| Crystal | Case | Functional | Remark | Stable charge across the gap of amorphous InGaZnO4 [e] |
|---|---|---|---|---|
| interstitial O near the interface of amorphous SiO2 on amorphous InGaZnO4 | 6.2 Å into the amorphous SiO2 from interface 2, bonded to 1 O + 1 Si at charge 0 | r2SCAN | one site in one model; shallow levels aren't counted | 0.00 |
| Ti_Ga near the a-HfO2/a-InGaZnO4 interface | 2.9 Å into the a-InGaZnO4 from interface 1 | HISS | one site in one model; shallow levels aren't counted | 1 |